[LAK] TaTiN in P4/nmm: formation enthalpy = -0.83 eV/atom
[PBEsol] Ba2CoCuN2 in Pmmm: formation enthalpy = -0.40 eV/atom
[LDA] CaPtSn in P213 (remark: doubtful: it includes the strain energy of another functional's geometry): formation enthalpy = -0.73 eV/atom
[HSE06] ZnSiPAs in Cc: formation enthalpy = -0.33 eV/atom
[PBEsol] ScAuSn in P-62m: formation enthalpy = -0.68 eV/atom
[LAK] Sc₂SiSe in R-3m (remark: doubtful: it includes the strain energy of another functional's geometry): formation enthalpy = -1.20 eV/atom
[MACE-MPA-0 (machine-learned potential)] U₃Si₂B₂ in I4/mmm: formation enthalpy = -0.04 eV/atom
[r2SCAN] ordered Sr₀.₅Ca₀.₅RhIn₄ in Pmm2: formation enthalpy = -0.53 eV/atom